First-principles data

At the LAK + Landauer transport level, the Cu-doped Σ19 (116)[1-10] symmetric tilt grain boundary of bcc Mo (sitting substitutionally on Mo positions, solute excess counted as 1.63 solute atoms per nm²) (remark: the same calculation in r2SCAN missed its lab check on pure metals' clean boundaries; may not be converged) shows a specific resistance added to the clean boundary's of -0.064 fΩ m², a specific resistance of 0.833 fΩ m², a mean electron reflection probability of 49.8 % and a Landauer conductance per area of 0.5977 ×10¹⁵ S/m². At the r2SCAN + Landauer transport level, Co at the Σ13 (320)[001] symmetric tilt grain boundary in fcc Cu (substituting for Cu, 4.34 solute atoms per nm²) (remark: this method missed its lab check on pure metals' clean boundaries; the solute hardly binds there; the solute's site lies off the boundary plane; the functionals differ widely on the added resistance; what a magnetic solute adds depends strongly on the functional; may not be converged) shows a specific resistance added to the clean boundary's of 0.040 fΩ m², a specific resistance of 0.157 fΩ m², a mean electron reflection probability of 15.5 % and a Landauer conductance per area of 0.9845 ×10¹⁵ S/m². According to PBEsol + Landauer transport, Si at the Σ7 (21-30)[0001] STGB of Ru (hcp) (sitting substitutionally on Ru positions, solute excess counted as 1.64 solute atoms per nm²) (remark: the same calculation in r2SCAN missed its lab check on pure metals' clean boundaries; the solute changed the boundary's structure; may not be converged) has a specific resistance added to the clean boundary's of 0.109 fΩ m², a specific resistance of 0.689 fΩ m², a mean electron reflection probability of 50.1 % and a Landauer conductance per area of 0.7278 ×10¹⁵ S/m².